Computed values

crystal, symmetry, case, functional, energy relative to the unstrained structure [meV atom⁻¹], half-trace of the in-plane stress tensor (compression negative) [GPa]
PtCu3, Pm-3m, -0.75% biaxial strain in the (111) plane, MEAM (force field), 1.224, -2.102